LaAuSe2 (C2/m, monoclinic) by DFT (r2SCAN) -> density 6.698 g/cm³, mean distance to the nearest neighbour 2.571 Å, lattice constant a 7.700 Å, lattice constant b 4.844 Å, lattice constant c 6.964 Å, β of the conventional cell 109.5 °
Pd4Mg3In5 (P-43m, cubic) by DFT (r2SCAN) -> density 6.982 g/cm³, mean distance to the nearest neighbour 2.746 Å, lattice constant a 6.342 Å, mean distance from the Pd site to its 8 nearest neighbours 2.746 Å